Simulation summary

formula  space group  functional  result
ScNiBC  P4/nmm, No. 129  r²SCAN  ⟨V_Bader⟩(Sc) 9.5 Å3; ⟨V_Bader⟩(Ni) 11.4 Å3; ⟨V_Bader⟩(B) 6.2 Å3; ⟨V_Bader⟩(C) 15.4 Å3
NbNi14Si  P4/mmm, No. 123  r²SCAN  ⟨V_Bader⟩(Nb) 11.8 Å3; ⟨V_Bader⟩(Ni) 10.8 Å3; ⟨V_Bader⟩(Si) 11.3 Å3
YCrSi2  Cmcm, No. 63  r²SCAN  ⟨V_Bader⟩(Y) 15.4 Å3; ⟨V_Bader⟩(Cr) 13.6 Å3; ⟨V_Bader⟩(Si) 20.9 Å3
Tl2FeCrF6  I4/mmm  r2SCAN+U  ⟨V_Bader⟩(Tl) 25.7 Å3; ⟨V_Bader⟩(Fe) 9.4 Å3; ⟨V_Bader⟩(Cr) 10.4 Å3; ⟨V_Bader⟩(F) 13.3 Å3
Ca2Pt5InAl2  P4/mbm, No. 127  r²SCAN  ⟨V_Bader⟩(Ca) 12.3 Å3; ⟨V_Bader⟩(Pt) 25.3 Å3; ⟨V_Bader⟩(In) 16.6 Å3; ⟨V_Bader⟩(Al) 5.6 Å3
MgZrIr2  P4/mmm, No. 123  r²SCAN  ⟨V_Bader⟩(Mg) 5.0 Å3; ⟨V_Bader⟩(Zr) 11.9 Å3; ⟨V_Bader⟩(Ir) 24.0 Å3
Cs4Bi2O5  Cm, No. 8  r2SCAN+rVV10  ⟨V_Bader⟩(Cs) 35.6 Å3; ⟨V_Bader⟩(Bi) 31.2 Å3; ⟨V_Bader⟩(O) 18.6 Å3
CeYBiO2  I4mm, No. 107  r²SCAN  ⟨V_Bader⟩(Ce) 19.2 Å3; ⟨V_Bader⟩(Y) 14.6 Å3; ⟨V_Bader⟩(Bi) 44.3 Å3; ⟨V_Bader⟩(O) 13.2 Å3
Ca3Mo2Si4O14  C2/c, No. 15  r2SCAN+U  ⟨V_Bader⟩(Ca) 12.3 Å3; ⟨V_Bader⟩(Mo) 12.4 Å3; ⟨V_Bader⟩(Si) 2.8 Å3; ⟨V_Bader⟩(O) 14.8 Å3
Fe4Co8Ga3Ge  R-3m, No. 166  r²SCAN  ⟨V_Bader⟩(Fe) 10.5 Å3; ⟨V_Bader⟩(Co) 11.6 Å3; ⟨V_Bader⟩(Ga) 11.6 Å3; ⟨V_Bader⟩(Ge) 13.1 Å3
Ca2ZnAl  P4/mmm, No. 123  r²SCAN  ⟨V_Bader⟩(Ca) 15.3 Å3; ⟨V_Bader⟩(Zn) 32.2 Å3; ⟨V_Bader⟩(Al) 37.9 Å3
Fe14CoSi  Cmmm  r²SCAN  ⟨V_Bader⟩(Fe) 11.4 Å3; ⟨V_Bader⟩(Co) 11.7 Å3; ⟨V_Bader⟩(Si) 13.8 Å3
Rb2TlVSe4  I-42m  r2SCAN+rVV10  ⟨V_Bader⟩(Rb) 27.7 Å3; ⟨V_Bader⟩(Tl) 32.2 Å3; ⟨V_Bader⟩(V) 11.0 Å3; ⟨V_Bader⟩(Se) 38.6 Å3
Rh5AgGa4  P4/mmm, No. 123  r²SCAN  ⟨V_Bader⟩(Rh) 16.2 Å3; ⟨V_Bader⟩(Ag) 16.0 Å3; ⟨V_Bader⟩(Ga) 10.6 Å3
Y2Ni4CuGe3  P-4m2, No. 115  r²SCAN  ⟨V_Bader⟩(Y) 14.8 Å3; ⟨V_Bader⟩(Ni) 14.6 Å3; ⟨V_Bader⟩(Cu) 13.9 Å3; ⟨V_Bader⟩(Ge) 17.8 Å3
K2Co(SeO4)2·2H2O  P-1  r2SCAN+U  ⟨V_Bader⟩(K) 19.5 Å3; ⟨V_Bader⟩(Co) 9.3 Å3; ⟨V_Bader⟩(H) 1.8 Å3; ⟨V_Bader⟩(Se) 8.4 Å3; ⟨V_Bader⟩(O) 16.5 Å3
K3Nb2Se11  P2_1/c, No. 14  r2SCAN+rVV10  ⟨V_Bader⟩(K) 21.9 Å3; ⟨V_Bader⟩(Nb) 13.3 Å3; ⟨V_Bader⟩(Se) 32.6 Å3
Ho2Zn17  P6_3/mmc, No. 194  r²SCAN  ⟨V_Bader⟩(Ho) 17.2 Å3; ⟨V_Bader⟩(Zn) 15.1 Å3
FeSi64  P-43m, No. 215  r²SCAN  ⟨V_Bader⟩(Fe) 12.6 Å3; ⟨V_Bader⟩(Si) 20.0 Å3
TaRhIrGa  I-4m2  r²SCAN  ⟨V_Bader⟩(Ta) 12.3 Å3; ⟨V_Bader⟩(Rh) 16.1 Å3; ⟨V_Bader⟩(Ir) 19.1 Å3; ⟨V_Bader⟩(Ga) 11.8 Å3
Sn(SeO3)2  P21/c  r²SCAN  ⟨V_Bader⟩(Sn) 9.9 Å3; ⟨V_Bader⟩(Se) 15.9 Å3; ⟨V_Bader⟩(O) 15.6 Å3
LiPbAcTe3  P21/m  r2SCAN+rVV10  ⟨V_Bader⟩(Li) 3.9 Å3; ⟨V_Bader⟩(Pb) 27.3 Å3; ⟨V_Bader⟩(Ac) 27.9 Å3; ⟨V_Bader⟩(Te) 47.5 Å3
C16H20Cl2FeMnN6O2  P-1, No. 2  r2SCAN+rVV10  ⟨V_Bader⟩(Mn) 10.5 Å3; ⟨V_Bader⟩(Fe) 10.4 Å3; ⟨V_Bader⟩(C) 9.6 Å3; ⟨V_Bader⟩(O) 17.8 Å3; ⟨V_Bader⟩(N) 12.8 Å3; ⟨V_Bader⟩(H) 5.3 Å3
dysprosium disulfide  P4/nmm, No. 129  r²SCAN  ⟨V_Bader⟩(Dy) 14.7 Å3; ⟨V_Bader⟩(S) 22.1 Å3